Computed values

filled Re3B-type V3PN | r²SCAN | shear modulus μ: 121 GPa | Young modulus: 312 GPa | Poisson's ratio: 0.29 | D_calc: 5.99 g cm⁻³ | bulk modulus: 244 GPa | elastic anisotropy (universal index): 0.64
Bi2FeF8 (space group C2/m, #12) | r2SCAN+U | convex hull distance ΔE_hull: 24 meV per atom | D_calc: 6.47 g cm⁻³ | formation energy with SOC: -2.469 eV per atom
ZrO2 (space group Pnma) | r²SCAN | Zr 4d electron count per atom (filled states): 1.7 | occupied Zr 4d band center relative to the valence band maximum: -3.11 eV | O 2p electron count per atom (filled states): 4.9 | occupied O 2p band center relative to the valence band maximum: -2.09 eV
PtS6Br2 (space group P-1) | r2SCAN+rVV10 | shortest S–S bond length: 2.04 angstrom | first-neighbor distance r(Pt–S): 2.27 angstrom | first-neighbor distance r(Pt–Br): 2.45 angstrom
Mn3CrO8 (space group P63mc, #186) | r2SCAN+U | theoretical energy gap: 0.55 eV
TiCu7Al5 (space group Imm2, #44) | r²SCAN | interband ε2 at 3 eV: 17 | interband ε2 at 5 eV: 7.9
BaSrAl2Ge2 (space group P-3m1, #164) | r²SCAN | optical dielectric constant (real part, 633 nm): 14 | ε2 at 633 nm: 8.9
C3H3N5O4 (space group P21/c, #14) | r2SCAN+rVV10 | effective mass of electrons: 8.70 m_e
BaCuCo2F8 (space group P-1, #2) | r2SCAN+U | B0: 42 GPa
CuMg2O3 (space group Immm, #71) | r2SCAN+U | EFG tensor eigenvalue Vzz for Cu: 27.0 ×10²¹ V/m² | electric field gradient asymmetry η at the copper nucleus: 0.07 | abs(CQ) for Cu: 144 MHz | highest nuclear quadrupole resonance frequency of copper: 71.9 MHz | EFG tensor eigenvalue Vzz for Mg: -1.47 ×10²¹ V/m² | electric field gradient asymmetry η at the magnesium nucleus: 0.15
Ca2RhSi3 (space group Fmmm, #69) | r²SCAN | heat of formation: -0.67 eV per atom
Bi2GaO5 (space group C2/c, #15) | r²SCAN | mean atoms-in-molecules (AIM) basin volume for Bi: 18.1 Å^3 | mean atoms-in-molecules (AIM) basin volume for Ga: 9.2 Å^3 | mean atoms-in-molecules (AIM) basin volume for O: 15.7 Å^3